Computed values

At the HSE06 level, ZnSr2SbO6 in P2_1/c shows a computed E_g of 0.00 eV.
At the r2SCAN level, zirconium monoarsenide (ZrAs) in Fm-3m shows a color coordinate L* of 68, a CIELAB a* of -3, a CIELAB b* of -3 and a colour coordinate C* (CIELAB) of 4.